Computed values

monoclinic ZrO₂, niobium-for-zirconium substitution, charge -1, spin 1, about C1 symmetry, nucleus: Zr with 7 O at 2.07 to 2.26 Å, 3.43 Å from the atom with the most spin
functional: HSE
remark: not checked against measurements
quadrupole coupling eQVzz/h of ⁹¹Zr: -20.3 MHz
field-gradient asymmetry η: 0.40

Hf1 O4 Zr1 (space group #7), scandium-for-hafnium substitution complexed with a strontium-for-hafnium substitution, polar orthorhombic phase, Hf and Zr in alternate (001) planes, charge 0, spin 1/2, about C1 symmetry, nucleus: Zr with 7 O at 2.01 to 2.29 Å, 4.04 Å from the atom with the most spin
functional: DD-PBE0 on HSE06 geometries
remark: a lower, rearranged state exists
quadrupole coupling eQVzz/h of ⁹¹Zr: 24.5 MHz
net spin on the atom (in its Voronoi cell): 0.009 electrons

Al1 N1, calcium-for-aluminum substitution complexed with a zirconium-for-aluminum substitution, charge +1, spin 1/2, about C1 symmetry, nucleus: Zr with 4 N at 1.99 to 2.07 Å, part of the defect, 4.73 Å from the atom with the most spin
functional: HSE
quadrupole coupling eQVzz/h of ⁹¹Zr: -25.6 MHz
field-gradient asymmetry η: 0.35
net spin on the atom (in its Voronoi cell): 0.000 electrons

monoclinic HfO2 (space group P21/c), La on Hf's site next to Zr on Hf's site, charge +2, spin 3/2, about C1 symmetry, nucleus: Zr with 7 O at 2.05 to 2.19 Å, part of the defect, 7.86 Å from the atom with the most spin
functional: PBEsol on HSE06 geometries
quadrupole coupling eQVzz/h of ⁹¹Zr: 12.2 MHz
net spin on the atom (in its Voronoi cell): -0.016 electrons

zircon-type ZrSiO₄, nitrogen-for-oxygen substitution, charge +3, spin 1, about C1 symmetry, nucleus: Zr with 8 O at 2.02 to 2.71 Å, 3.68 Å from the atom with the most spin
functional: DD-PBE0 on HSE06 geometries
remark: this charge is never the stable one; a lower, rearranged state exists
quadrupole coupling eQVzz/h of ⁹¹Zr: -50.9 MHz
net spin on the atom (in its Voronoi cell): 0.006 electrons